{"formula": "H adatom on Ru(0001) already carrying 3.9 CN species/nm²", "case": "1.02 nm² surface supercell", "xc": "RPBE//rev-vdW-DF2", "remark": "the same calculation in rev-vdW-DF2 missed its lab check on clean surfaces", "formation energy referenced to gas-phase H2 [eV]": -0.32, "E_ads − E_ads(clean surface), positive if weaker [eV]": 0.15}
{"formula": "amorphous Al2O3 with 7.2 OH per nm²", "case": "reaction [C6H5N]H* + Mo(NMe2)4 → [C6H5N]Mo(NMe2)3* + HNMe2 (Mo(NMe2)4 = tetrakis(dimethylamido)molybdenum) at a full inhibitor layer of aniline (bound by aniline + OH* → C6H6N* + H2O; 4.5 per nm²), less one molecule per cell,, 1.11 nm² cell", "xc": "r²SCAN+rVV10", "remark": "an unconfirmed saddle; its electronic state is in doubt; one patch of a glass that a learned potential made; the slab has a lower form", "QTAIM charge of the reacting H atom at the transition state [e]": 0.45, "QTAIM charge of the reacting Mo atom at the transition state [e]": 1.87}
{"formula": "MgCl2 (10-14)", "case": "reaction Mg* + 2 Cl* + PEt3(g) → Mg vacancy + MgCl2(PEt3)(g) at a top Mg atom (originally bonded to 5 Cl), surface unit cell of 1.56 nm²", "xc": "rev-vdW-DF2//r²SCAN+rVV10", "remark": "not checked against measurements", "overall reaction energy, normalized per atom removed [eV]": 1.90}
{"formula": "Heusler LuPd2Sn", "case": "r2SCAN-optimized geometry", "xc": "PBEsol + Boltzmann transport with a constant mean free path", "remark": "the same calculation in r2SCAN missed its lab check", "apparent charge-carrier density from the modulus of the mean Hall constant at 295 K [×10²² cm⁻³]": 1.82, "Hall-effect mobility at 295 K per nm of carrier mean free path [cm²/(V s)]": 2.49}
{"formula": "zircon-type ZrSiO4", "case": "H_i–H_i center, charge-state-specific ground-state geometry", "xc": "r2SCAN", "remark": "the pair may not be bound; not checked against measurements", "relaxation volume in charge state +2 with the Fermi level at the valence band maximum [Å^3]": 4.1, "trace of the relaxation volume tensor for q = +2, EF at the CBM [Å^3]": 12.9, "∂E^f/∂ε_biax, (001) plane, tensile ε > 0, q = +2, EF = VBM [meV/%]": -76, "dE_f/dε for uniaxial stress ∥ [100] (ε > 0 in tension, q = +2, EF = E_VBM, min. over orientations) [meV/%]": -42, "upper limit over orientations of the formation energy vs. tensile strain slope, uniaxial stress along [100], charge +2, Fermi energy at the valence band edge [meV/%]": -31}
{"formula": "adsorbate-free Cu(111)", "case": "Cl atom (in Cl4Mo; bonded to Mo, and to Cu of the surface; one of 2 alike) of the adsorbed product of the step MoCl5 → MoCl4* + Cl*, adsorbed at a surface density of 1.14 × 10¹⁴ per cm²", "xc": "PBEsol ΔSCF on r²SCAN+rVV10 geometries", "remark": "its lab check passed, but had no case like this; the product may have lower forms", "EB(Cl 2p3/2) (EF = 0, calibrated to one experimental line) [eV]": 198.39}
{"formula": "bare W(110) substrate", "case": "ordered monolayer of the alcohol C8H18O (R-OH → RO* + ½ H2, R = octyl), coverage 4.72 molecules nm⁻², 1 per surface cell", "xc": "BEEF-vdW on rev-vdW-DF2 geometries", "remark": "not checked against measurements", "grafting energy per molecule from the vapour onto the ungrafted surface (favourable when negative) [eV]": -1.70, "bare-surface work function Φ0 [eV]": 5.07}
{"formula": "vacant O site in low-density amorphous InGaZnO4 (mass density 5.24 g/cm³)", "case": "sample #6, 168 atoms", "xc": "HISS", "remark": "a learned potential made the glass; not checked against measurements; corrected for the glass's own relaxation", "E_CBM − ε(+2/0), each charge state in its own ground-state site [eV]": 0.40}
{"formula": "ordered PbZr0.5Ti0.5O3", "sg": "R3m", "case": "Cl_O center, 9b site, 1 Ti and 1 Zr neighbors at an average distance of 2.05 Å", "xc": "r²SCAN with HSE06 band edges", "remark": "a further charge may be stable; this method missed its lab check", "sole stable charge state [e]": 1}
{"formula": "organosilicate glass (SiCOH) with 25% of its bridges as Si-CH2-Si (Si32C16O48H32 model)", "case": "one CO molecule, at one cell's bottleneck, in a ring of 7 Si, 1 C and 6 O atoms, centred 2.02 Å from the nearest atom of the undisturbed glass, closest contact O to H 2.13 Å, at the transition state", "xc": "r²SCAN+rVV10", "remark": "the glass is a bond-switching model", "net molecular charge (Bader) [e]": -0.03, "molecular bond length d [Å]": 1.136, "greatest distance moved by any atom of the glass [Å]": 1.20, "glass-network distortion energy ΔE_dist [eV]": 0.53}
{"formula": "amorphous Si3N4 with 4.3 NH2 and 4.3 NH per nm²", "case": "reaction NH2* + imidazole → N2C3H3* + NH3, 1.16 nm² cell, gas at 10 Pa", "xc": "transition-state theory on rev-vdW-DF2//r²SCAN+rVV10", "remark": "this method missed its lab check on sticking probabilities; its edge-sharing tetrahedra may be unusually reactive; one patch of a glass that a learned potential made; other bonds change too; the slab has a lower form; with estimated vibrations", "Arrhenius activation energy of the surface reaction starting from the adsorbed state at 250 °C [eV]": 1.65, "log10 of the rate constant from the adsorbed state in s⁻¹ at 250 °C": -3.5, "log kb (base 10, backward reaction, s⁻¹) at 250 °C": 0.6, "lg of the reactive collision probability at the surface at 250 °C": -13.1}
{"formula": "the transition state of the gas-phase silylation Ti(CH3)Cl3 + SiH4 → Ti(SiH3)Cl3 + CH4", "case": "singlet path", "xc": "ωB97X-D3(BJ)", "incipient H–C bond distance [Å]": 1.43, "Mayer bond order of the developing hydrogen–carbon bond": 0.36}
{"formula": "NH2 adsorbed on Ni/Si-terminated NiSi(111)", "case": "1.16 nm² surface supercell", "xc": "optB88-vdW//rev-vdW-DF2", "remark": "not checked against measurements", "integral formation energy per adsorbate at 0.9 nm⁻², NH3(g)/H2(g) references [eV]": -1.08, "integral formation energy per adsorbate at 3.5 nm⁻², NH3(g)/H2(g) references [eV]": -1.04, "integral formation energy per adsorbate at 5.2 nm⁻², NH3(g)/H2(g) references [eV]": -0.98, "integral formation energy per adsorbate at 6.9 nm⁻², NH3(g)/H2(g) references [eV]": -0.79, "integral formation energy per adsorbate at 8.6 nm⁻², NH3(g)/H2(g) references [eV]": -0.67, "integral formation energy per adsorbate at 10.4 nm⁻², NH3(g)/H2(g) references [eV]": -0.60}
{"formula": "In-Zn-O in the amorphous phase (In:Zn at. ratio 2:1)", "case": "O atom (neighbours In at 2.07 Å (which has 5 O), In at 2.12 Å (6 O), In at 2.14 Å (5 O), In at 2.45 Å (5 O); 2.38 Å from the defect) at an O vacancy holding one H (charge +1; as H on metal; the missing O was bonded to 3 In and 1 Zn; nearest metals Zn at 1.8 Å, In at 2.1 Å, In at 2.3 Å, In at 2.6 Å and In at 3.4 Å)", "xc": "LAK ΔSCF on r²SCAN geometries", "remark": "not checked against measurements; a learned potential made the glass; without the cell's charged background, about 0.2 eV higher per unit of positive charge", "O 1s core-level binding energy shift relative to the O average in the defect-free film [eV]": 0.00}
{"formula": "methylated amorphous SiO2 (a model of SiOCH), with 2.8 Si-CH3 and 1.4 OH per nm²", "case": "reaction O-H* + SiH3(NSi2H6) → O-SiH3* + disilazane, 1.45 nm² cell", "xc": "HSE06-D3(BJ)//r²SCAN+rVV10", "remark": "not checked against measurements; one patch of a glass that a learned potential made; the slab may have a lower form", "reaction energy with the products still adsorbed, referenced to the separated reactants [eV]": -1.11, "net reaction energy with reactants and products at infinite separation [eV]": -0.60, "desorption energy E_des of the gas-phase product [eV]": 0.51}
{"formula": "monoclinic (P21/c) Hf0.5Zr0.5O2 with Ga on 6.25% of the cation sites, Sc on 6.25% of the cation sites and compensating vacancies on 3.12% of the O sites", "case": "stress-free, one quasi-random Hf14Zr14Ga2Sc2O62 cell", "xc": "r²SCAN+rVV10", "mean static dielectric constant at fixed strain": 18.3, "smallest principal static relative permittivity, strain-clamped": 15.6, "intermediate principal low-frequency dielectric constant at constant strain, ionic plus electronic": 18.7, "ε_max^S (static, largest principal value)": 20.6}